## BaPb(CO3)2 (space group C2/c)
r2SCAN meta-GGA results
effective electron mass at 8° to the a* axis: 1.3 m0
me*[010]: 1.7 m0
electron effective mass along a direction 8° from [001]: 2.2 m0